DFT results

CoIr₃ [P6₃/mmc, hexagonal]; r²SCAN; color coordinate L* 86; CIE a* -1; CIE b* 3; chroma (C*ab) 3
ScZr₃C₂S₂ [P3m1, trigonal]; r²SCAN; color coordinate L* 68; CIE a* 2; CIE b* -2; chroma (C*ab) 3